DFT results

[HSE06] MoVIr2 (space group P4/mmm), on the lattice of NbVIr2: DOS within ~0.2 eV of EF = 0.695 states/eV per atom, mean magnitude of the group velocity on the Fermi surface = 5.368 10⁵ m/s
[PBEsol] ordered In0.2Ga0.8As0.4Sb0.6 (space group No. 160), +1.5% uniaxial strain along [0001]: DOS within ~0.2 eV of EF = 0.029 states/eV per atom, strain energy per atom = 1.872 meV per atom, uniaxial tensile stress (negative in compression) = 1.467 GPa